{"formula": "half-Heusler MgPtSb", "sg": "F-43m", "case": "-1% biaxial strain in the (110) plane", "xc": "r2SCAN meta-GGA", "calculated band gap [eV]": 0.0}
{"formula": "MoP", "sg": "P-6m2", "case": "+2.4% shear strain between [11-20] and [0001]", "xc": "PET-OMAD-S (machine-learned potential)", "lowest optical phonon at the zone centre (negative if imaginary) [cm⁻¹]": 378.8}